Calculations on cubic double perovskite Sr2WCdO6 (Fm-3m) with SevenNet-l3i5 (machine-learned potential) yield an average volume per atom of 14.6 Å3/atom.